Pt₃PdCs₂O₆ (No. 166) was studied in r2SCAN shifted to the HSE06 gap, where its n_∞ equals 2.52, its electronic dielectric constant equals 6.36, its refractive index at 589 nm equals 1.80, its Δn(λ → ∞) equals 0.645, its Δn at 589 nm equals 0.338 and its direct absorption onset at α = 1 μm⁻¹ equals 1.46 eV. Within r2SCAN+rVV10 shifted to the HSE06 gap, TiPtF₆ (No. 12) is found to have a n_∞ of 1.80, an electronic dielectric constant of 3.23, a refractive index at 589 nm of 1.86, a Δn(λ → ∞) of 0.147, a Δn at 589 nm of 0.163 and a V_d of 16. indium niobate (No. 65) was studied in r2SCAN shifted to the HSE06 gap, where its n_∞ equals 2.17, its electronic dielectric constant equals 4.69, its refractive index at 589 nm equals 2.23, its Δn(λ → ∞) equals 0.232, its Δn at 589 nm equals 0.252 and its V_d equals 24. Within r2SCAN+rVV10 shifted to the HSE06 gap, NpY₂Tl₃S₆ (No. 12) is found to have a n_∞ of 2.58, an electronic dielectric constant of 6.66, a refractive index at 589 nm of 2.82, a Δn(λ → ∞) of 0.022, a Δn at 589 nm of 0.127 and a direct absorption onset at α = 1 μm⁻¹ of 2.44 eV. Within r2SCAN+rVV10 shifted to the HSE06 gap, RaHBr (No. 129) is found to have a n_∞ of 1.90, an electronic dielectric constant of 3.62, a refractive index at 589 nm of 1.94, a Δn(λ → ∞) of 0.009, a Δn at 589 nm of 0.008 and a V_d of 30. Within r2SCAN+rVV10 shifted to the HSE06 gap, C13H11CoNO6 (P-1) is found to have a n_∞ of 1.76, an electronic dielectric constant of 3.10, a refractive index at 589 nm of 1.80, a Δn(λ → ∞) of 0.398, a Δn at 589 nm of 0.441 and a V_d of 26. Mo₂SmSbO₉ (No. 15) was studied in r2SCAN shifted to the HSE06 gap, where its n_∞ equals 2.02, its electronic dielectric constant equals 4.09, its refractive index at 589 nm equals 2.08, its Δn(λ → ∞) equals 0.030, its Δn at 589 nm equals 0.035 and its V_d equals 24. Within r2SCAN shifted to the HSE06 gap, aluminum sulfide (No. 12) is found to have a n_∞ of 2.46, an electronic dielectric constant of 6.06, a refractive index at 589 nm of 2.57, a Δn(λ → ∞) of 0.038, a Δn at 589 nm of 0.047 and a direct absorption onset at α = 1 μm⁻¹ of 3.03 eV. MnLi₃Na₃Cl₈ (No. 166) was studied in r2SCAN+U shifted to the HSE06 gap, where its n_∞ equals 1.65, its electronic dielectric constant equals 2.73, its refractive index at 589 nm equals 1.67, its Δn(λ → ∞) equals 0.003, its Δn at 589 nm equals 0.004 and its V_d equals 50. Within r2SCAN shifted to the HSE06 gap, potassium tetraperoxovanadate (No. 121) is found to have a n_∞ of 1.75, an electronic dielectric constant of 3.08, a refractive index at 589 nm of 1.79, a Δn(λ → ∞) of 0.042, a Δn at 589 nm of 0.034 and a V_d of 25. PdAg₂F₅ (No. 71) was studied in r2SCAN shifted to the HSE06 gap, where its n_∞ equals 2.16, its electronic dielectric constant equals 4.65, its refractive index at 589 nm equals 2.51, its Δn(λ → ∞) equals 0.792, its Δn at 589 nm equals 1.469 and its direct absorption onset at α = 1 μm⁻¹ equals 2.76 eV. Within r2SCAN+rVV10 shifted to the HSE06 gap, Ca3BiBr3 (Pm-3m) is found to have a n_∞ of 2.19, an electronic dielectric constant of 4.78, a refractive index at 589 nm of 2.41, a direct absorption onset at α = 1 μm⁻¹ of 2.40 eV, a computed E_onset − E_g of 0.00 eV and a direct absorption onset at α = 10 μm⁻¹ of 2.82 eV.